Calculated properties

Compound, Space group, System, Method, Relative change in the (0001) interplanar spacing [%]
BaCd2P2, P-3m1, -1.6% biaxial strain in the (0001) plane, PBE, 1.033
VNb3S4Se4, P-3m1, +1% biaxial strain in the (0001) plane, PBE+D3(BJ), -0.589
AgAl, "P6̄m2, no. 187", -1.6% (0001) biaxial strain, LDA, 1.536
Co₃NiGeSi₃, "R3, no. 146", +2% (0001) biaxial strain, PBEsol, -1.487
LaLuAl₂O₆, "R32, no. 155", +1.2% (0001) biaxial strain, r²SCAN, -0.550
Ga₈Se₇S, "P3m1, no. 156", +0.5% (0001) biaxial strain, PBE+D3(BJ), -0.317
NiMn2SnO6, R3, -1.5% biaxial strain in the (0001) plane, PBE, 1.650
CuAlTe₂, "P3m1, no. 156", -3% (0001) biaxial strain, PBEsol, 1.911